At the r2SCAN+rVV10 with HSE06 band edges level, the LiBr (100) [Fm-3m]/CdS (100) [F-43m] interface shows a valence band offset (LiBr relative to CdS) of -0.723 eV and a conduction band offset (LiBr relative to CdS) of 3.30 eV.
At the r2SCAN+rVV10 with HSE06 band edges level, the RbLuO2 (10-14) [R-3m]/BaTiO3 (210) [P4mm] interface shows a valence band offset (RbLuO2 relative to BaTiO3) of 0.665 eV and a conduction band offset (RbLuO2 relative to BaTiO3) of 2.55 eV.
At the r2SCAN+rVV10 with HSE06 band edges level, F-43m AlSb(110) on Pm-3m SrTiO3(110), fit 2 shows a valence band offset (AlSb relative to SrTiO3) of 2.33 eV and a conduction band offset (AlSb relative to SrTiO3) of 0.547 eV.
At the r2SCAN+rVV10 with HSE06 band edges level, the SrCuAs (0001) [P6_3/mmc]/LaCuO2 (01-12) [R-3m] interface shows a valence band offset (SrCuAs relative to LaCuO2) of 2.76 eV and a conduction band offset (SrCuAs relative to LaCuO2) of -0.535 eV.
At the r2SCAN+rVV10 with HSE06 band edges level, I4/mmm SrO2(001) on Fd-3m La2Sn2O7(100) shows a valence band offset (SrO2 relative to La2Sn2O7) of 0.521 eV and a conduction band offset (SrO2 relative to La2Sn2O7) of 0.784 eV.
According to r2SCAN+rVV10 with HSE06 band edges, C2/c Y2GeO5(20-1) on I-42m Cu2ZnGeS4(110) has a valence band offset (Y2GeO5 relative to Cu2ZnGeS4) of -2.28 eV and a conduction band offset (Y2GeO5 relative to Cu2ZnGeS4) of 1.92 eV.
At the r2SCAN+rVV10 with HSE06 band edges level, the SrTiN2 (001) [P4/nmm]/Si (100) [Fd-3m] interface, fit 2 shows a valence band offset (SrTiN2 relative to Si) of -0.358 eV and a conduction band offset (SrTiN2 relative to Si) of 0.443 eV.
At the r2SCAN+rVV10 with HSE06 band edges level, Fd-3m C(110) on I-42m Cu2HgSiTe4(110) shows a valence band offset (C relative to Cu2HgSiTe4) of -1.13 eV and a conduction band offset (C relative to Cu2HgSiTe4) of 3.48 eV.